Computed values

| Compound | Symmetry | System | Functional | Remark | Result | measured |
|---|---|---|---|---|---|---|
| Cl | No. 166 | - | HSE06+D3 | doubtful: two programs disagree under rVV10 | mass density 1.732 g/cc | Cl2 (solid, Cmce): density = 2030 kg/m³ (solid at low temperature) |
| La2CoAg3Si4 (lanthanum cobalt silver silicide) | No. 21 | - | AM05 | not the ground state | net magnetic moment μ 0.10 μB/atom | - |
| BeCu2SnTe4 | I-42m | - | mTASK | - | density of states within about 0.2 eV of the Fermi energy 0.043 states/eV per atom | - |
| Zn-Ni-In compound ZnNi2In | No. 123 | - | PBEsol+DMFT | - | largest long-lived d-shell local moment in the paramagnetic state 0.079 μ_B; maximum equal-time d-shell moment 0.933 μ_B; quasiparticle mass renormalization 1.332 | - |
| CaMg2AsBi | P3m1 | - | r²SCAN | - | unit-cell edge length a 4.544 angstrom; c 7.424 angstrom; mass density 4.660 g/cc; ⟨dNN⟩ 2.822 angstrom | - |
| Ti-Mo compound TiMo6 | No. 166 | - | PBEsol | - | elastic tensor component C33 372.9 GPa; elastic tensor component C44 132.7 GPa; isotropic Poisson ratio (VRH) 0.309; polycrystalline P-wave velocity 6.463 km/s; vt (polycrystal) 3.401 km/s; Debye temperature from elastic constants 456.2 K | - |
| Sr3N2 | C2/m | - | HSE06 | - | unit-cell edge length a 15.91 angstrom; lattice parameter b 4.046 angstrom; c 10.05 angstrom; mass density 4.556 g/cc; ⟨dNN⟩ 2.546 angstrom; ∠(a, c) of the conventional cell 100.7 ° | - |
| BaAg2TiF8 | P2/m | -1.5% biaxial strain in the (100) plane | HSE06 | - | calculated lowest direct bandgap 3.673 eV | - |
| beta-Mg2Si | - | -1% isotropic strain within the (111) plane | LDA | doubtful: the gap is so narrow that the bands may be crossed or inverted | calculated lowest direct bandgap 1.823 eV | unstrained Mg2Si (antifluorite, Fm-3m): smallest direct gap = 2.27 eV (E0 transition at k = 0, tentative assignment, electroreflectance) |
| Ca3Si5 (calcium silicide) | No. 189 | - | PET-OMAD-S (machine-learned potential) | - | shear modulus (VRH average) 43.62 GPa; Hill-averaged Young's modulus 101.8 GPa; elastic tensor component C11 109.0 GPa; elastic tensor component C12 12.30 GPa; elastic tensor component C13 28.23 GPa; elastic tensor component C33 104.5 GPa | - |
| Ta-Al compound TaAl2 | No. 63 | - | LAK | - | calculated E_gap 0.00 eV | - |
| GeO2 | No. 12 | - | LDA | doubtful: it includes the strain energy of another functional's geometry | formation energy per atom -2.04 eV per atom | GeO2 (phase not stated): formation enthalpy = -580 kJ/mol (298 K) |